DFT results

Q: What does revPBE+D3(BJ) give for HgLi2I4 in I-4?
A: The average volume per atom is 34.5 Å³ per atom.

Q: What does PET-OMat-S (machine-learned potential) give for NiCdO2 in R-3m?
A: The bulk modulus K is 157 GPa.